First-principles data

BiGe3Te6 (001) (P21/m, no. 11) was studied in r²SCAN+rVV10 (remark: perhaps lowered by a distortion), where its surface energy per unit area equals 0.31 J m-2.
PbSnTeSe (R3m) was studied in HSE06+D3, where its ΔHf equals -0.44 eV per atom.
Within r2SCAN meta-GGA, the (101) surface of Zn2TiO4 (I-42d) is found to have a surface energy per unit area of 0.96 J m-2.
Ca3(BO3)P (P63/mmc, no. 194) was studied in r2SCAN meta-GGA, where its net spin moment equals 0.00 Bohr magnetons per atom.
Mo2Ir2PtB5 (Imm2, no. 44) was studied in r2SCAN meta-GGA, where its net spin moment equals 0.00 Bohr magnetons per atom.
Within derived from HSE06, and from the study of doping limits (r²SCAN, against HSE06's band edges), Zn3Se2S (Cc) is found to have a width of the Fermi-level window between the doping limits of 3.15 eV.
Within HSE06, as a correction to r²SCAN+rVV10, TlCdI3 (001) (Pnma, no. 62) is found to have an IP (HSE06) of 6.23 eV and an EA (HSE06) of 3.39 eV.
Pb2PrSbO6 (R-3, no. 148) was studied in HSE06 hybrid DFT, where its mass density equals 8.29 g/cm^3 and its signed distance to the hull of all other phases (positive above) equals 65 meV per atom.
Within r2SCAN meta-GGA, ordered NbW0.5Mo0.5 (Immm, no. 71) is found to have a shear modulus of elasticity of 76 GPa and an elastic modulus of 206 GPa.
Within r²SCAN, against HSE06's band edges, Ag_Ti in Zn2Ti3O8 (P63mc, no. 186) is found to have a donor level below the CBM of 2.93 eV, an acceptor level position above Ev of 1.35 eV and a distance of the deepest charge transition level from the closer band edge of 1.86 eV.
MnNi15Al4 (P4/mmm, no. 123) was studied in r2SCAN meta-GGA, where its theoretical Eg equals 0.00 eV.
Within r2SCAN meta-GGA, ScWSi (10-12) (P-62m, no. 189) is found to have a surface energy per unit area of 2.15 J m-2.
Within r²SCAN+rVV10, the (110) surface of Cd3ZnTe4 (P-43m) is found to have a surface energy per unit area of 0.38 J m-2.
Within r2SCAN meta-GGA, TcFe14Co (Cmmm, no. 65) is found to have a mass density of 8.24 g/cm^3, a signed distance to the hull of all other phases (positive above) of 44 meV per atom, a cohesive energy per atom of 4.76 eV per atom and a Fermi-level density of states of 0.78 per eV per atom.
Within HSE06 hybrid DFT, Cu2ZnSiSeS3 (Pc, no. 7) is found to have a theoretical Eg of 2.75 eV.
Within r2SCAN meta-GGA, Sr7Al12TaO24Se2 (P1, no. 1) is found to have a ΔHf of -3.10 eV per atom.
SnIrSe (P21/c, no. 14) was studied in r²SCANh, where its net spin moment equals 0.00 Bohr magnetons per atom.
Within r2SCAN meta-GGA, In12OsV3O28 (Imm2, no. 44) is found to have a bulk modulus B0 of 167 GPa.
Within HSE06 hybrid DFT, SmTiO3Cl (C2/m, no. 12) (remark: 4f levels left out) is found to have a theoretical Eg of 4.98 eV.
Within r2SCAN meta-GGA, ordered Hg0.2Cd0.8S (Cmc21, no. 36) is found to have a net spin moment of 0.00 Bohr magnetons per atom.
Within r²SCAN+rVV10, delta′-SrSiO3 is found to have a theoretical Eg of 5.47 eV.
Within r2SCAN meta-GGA, a neutral N vacancy in Y4N2Te2S (C2/m) is found to have a change in total supercell magnetisation on introducing a vacancy of 0.00 Bohr magnetons.
Within r2SCAN meta-GGA, Rh3Sn4 (201) (Pnma, no. 62) is found to have a workfunction of 4.40 eV.
Within r2SCAN meta-GGA, Cr23C6-type Fe23B6 is found to have a site magnetic moment (max.) of 3.08 Bohr magnetons, a saturation magnetisation μ_0M_s of 2.21 T, an unsigned degree of spin polarisation at EF of 40 % and a magnetic energy difference ΔE = E_other − EFM (lowest-energy other order) of 51 meV per magnetic atom. Experiment gives it a saturation magnetisation of 1.7 T (298 K).